DFT results

W4MoN5 (Cm) (+1% uniaxial strain along [100]) was studied in GGA-PBE, where its mean atomic volume equals 10.4 Å3/atom.

ordered Zn$_{0.25}$Cd$_{0.75}$S (Cm, No. 8) (under uniaxial strain of +3% in the [001] direction) was studied in Stillinger-Weber (force field), where its mean atomic volume equals 23.9 Å3/atom.